Computed values

According to LAK on r²SCAN geometries, an O atom (bonded to 3 In; 2.68 Å from the defect) at an O vacancy holding one H (charge +1; as H on metal; the missing O was bonded to 3 In and 1 Ga; nearest metals Ga at 1.9 Å, In at 2.5 Å, In at 2.5 Å, In at 2.6 Å and Ga at 3.3 Å) in a-InGaZnO4 at a low density of 5.53 g/cm³ (remark: such values missed their lab check; a learned potential made the glass) has a ¹⁷O quadrupole coupling constant (C_Q) of 3.08 MHz.